Computed values

Calculations on face-centered cubic Pt(111) on top of rhombohedral Y6WO12(10-11) with r²SCAN+rVV10 yield a minimum distance across the interface d_min of 2.02 Å and an interfacial dipole energy of 1.49 eV.
Calculations on P63/mmc NbSe2(0001) on F-43m DyNiSb(110) with r²SCAN+rVV10 with HSE06 band edges (remark: this method failed a lab check: a barrier's change between two metals on one substrate; 4f levels left out) yield a Schottky barrier height for electrons of 0.207 eV and a Schottky barrier height for holes of 0.225 eV.
With r²SCAN+rVV10, we obtain for tetragonal FePt(001) on top of rhombohedral CuGaO2(01-12) (remark: this method failed a lab check: work of separation) a W_sep of 1.77 J/m2.
With r²SCAN+rVV10 with HSE06 band edges, we obtain for the orthorhombic SrCaSi(100)/orthorhombic BeSiN2(010) heterojunction a band offset VBM(film) − VBM(substrate) of 2.87 eV and a band offset CBM(film) − CBM(substrate) of -2.79 eV.
Calculations on F-43m CdS(110) on F-43m BeSe(110) with r²SCAN+rVV10 with HSE06 band edges yield a band offset VBM(film) − VBM(substrate) of -0.356 eV and a band offset CBM(film) − CBM(substrate) of -1.58 eV.
With r²SCAN+rVV10, we obtain for the Ti3C2Cl2/1L-MoS2 contact a work of separation without relaxation of 0.306 J/m2, an interlayer spacing at the contact of 3.19 Å, a work function Φ of the contact of 4.54 eV and a vacuum level shift on adding the 2D layer of 0.180 eV.
With r²SCAN+rVV10, we obtain for cubic V3Sb(111) on top of trigonal La2O3(0001) a minimum distance across the interface d_min of 1.93 Å and an interfacial dipole energy of 1.62 eV.
With r²SCAN+rVV10, we obtain for Fm-3m BaS(100) on Fm-3m SrS(100) a W_sep of 0.334 J/m2, a minimum distance across the interface d_min of 3.37 Å and an interfacial dipole energy of -0.0539 eV.
With r²SCAN+rVV10, we obtain for monoclinic La2Si2O7(011) on top of cubic AlAs(110) a W_sep of 0.848 J/m2, a minimum distance across the interface d_min of 1.80 Å and an interfacial dipole energy of -1.12 eV.
With r²SCAN+rVV10 with HSE06 band edges, we obtain for the cubic Cu3TaS4(110)/orthorhombic CsPbBr3(010) heterojunction a band offset VBM(film) − VBM(substrate) of 0.399 eV and a band offset CBM(film) − CBM(substrate) of 1.58 eV.
Calculations on Ni(111) on ZrO2(100) (polar orthorhombic hafnia structure) with r²SCAN+rVV10 with HSE06 band edges yield a Schottky barrier height for electrons of 1.56 eV. In the lab, Ni on ZrO2 (cubic) shows a Schottky barrier for electrons of 2.04 eV (single crystal, (001) face, yttria-stabilised, about 0.5 monolayer Al at interface, from gap 5.80 eV minus hole barrier, XPS).
Calculations on hexagonal NbSi2(10-10) on top of tetragonal MnF2(100) with r²SCAN+rVV10 (remark: this method failed a lab check: work of separation) yield a W_sep of 1.20 J/m2.
Calculations on Fm-3m Pd(100) on P-3m1 Mg3Nb6O11(01-12) with r²SCAN+rVV10 (remark: this method failed a lab check: work of separation) yield a W_sep of 2.61 J/m2.
Calculations on the PrRh2Ge2(103) surface [I4/mmm] with DFT (r2SCAN) yield a surface energy γ of 1.3 J/m2.
Calculations on tetragonal K2HgO2(001) on top of hexagonal WS2(0001) with r²SCAN+rVV10 yield a W_sep of 0.287 J/m2, a minimum distance across the interface d_min of 3.33 Å and an interfacial dipole energy of -1.24 eV.
Calculations on tetragonal WB(001) on cubic InAs(100) with r²SCAN+rVV10 with HSE06 band edges (remark: this method failed a lab check: a barrier's change between two metals on one substrate) yield a Schottky barrier height for electrons of -0.257 eV and a Schottky barrier height for holes of 0.548 eV.